crystal & method & signed vertical distance of In above the clean slab's top atoms [Å] & In displacement from the ideal lattice site [Å] & shortest In–Ru distance [Å] & partial charge on In from Bader analysis [e] & maximal displacement magnitude among host atoms [Å] \\
\hline
In_Ru defect 0.3 Å below the Ru(10$\bar{1}$1) surface & rev-vdW-DF2 & 0.44 & 0.75 & 2.68 & 0.39 & 0.11 \\